- Ga4SeS3 (space group #12): HSE06+D3 average layer spacing d_avg 8.023 Å
- W3Mo2S5Se5 (space group #8): r2SCAN+D3(BJ) average layer spacing d_avg 6.382 Å
- cupric sulfate (space group #11): r2SCAN+D3(BJ) (remark: not the ground state) average layer spacing d_avg 4.686 Å
- TiSnSe2Te2 (space group #10): r2SCAN+D3(BJ) average layer spacing d_avg 6.404 Å
- Hf5S7Se3 (space group Cm): r2SCAN+D3(BJ) average layer spacing d_avg 6.004 Å
- SnMoSe3Te (space group #6): r2SCAN+rVV10 average layer spacing d_avg 6.260 Å
- VPtSe3Te (space group Pm): r2SCAN+D3(BJ) average layer spacing d_avg 5.993 Å
- Sn2S2SeTe (space group #6): r2SCAN+D3(BJ) average layer spacing d_avg 6.232 Å
- HfZrS2Se2 (space group #12): r2SCAN+D3(BJ) average layer spacing d_avg 6.069 Å
- PbGe2Br6 (space group #12): r2SCAN+rVV10 average layer spacing d_avg 6.383 Å
- Ge2SeTe (space group #26), two-dimensional crystal, 2 layers: r2SCAN+rVV10 (remark: doubtful: the cells may differ in a second way, such as a distortion that only some of them made, so their differences needn't come from the stated change) average layer spacing d_avg 6.046 Å
- HgPH3 (space group P21/m): r2SCAN+rVV10 average layer spacing d_avg 4.560 Å
- InSbS (space group #12): r2SCAN+D3(BJ) average layer spacing d_avg 5.641 Å
- SnGeSSe3 (space group #8): r2SCAN+D3(BJ) average layer spacing d_avg 6.133 Å
- ScBi4SbTe9 (space group #8): r2SCAN+D3(BJ) average layer spacing d_avg 10.44 Å
- Hf2VS2Se4 (space group #8): r2SCAN+D3(BJ) average layer spacing d_avg 6.062 Å
- Zr2SSeTe2 (space group #6): r2SCAN+D3(BJ) average layer spacing d_avg 6.433 Å
- Sn2Pt2SSe7 (space group #8): r2SCAN+rVV10 average layer spacing d_avg 5.786 Å
- NbTeSeI2 (space group C2/m): HSE06+D3 average layer spacing d_avg 7.325 Å
- WSTe (space group #6): r2SCAN+D3(BJ) average layer spacing d_avg 6.773 Å
- PdTeO3 (space group P21/m): r2SCAN+rVV10 average layer spacing d_avg 6.237 Å
- W2S3Te (space group C2/m): r2SCAN+D3(BJ) average layer spacing d_avg 6.504 Å
- SrMg2I6 (space group #12): HSE06+D3 average layer spacing d_avg 7.187 Å
- Ge2Sb4STe7 (space group #6): r2SCAN+rVV10 average layer spacing d_avg 13.85 Å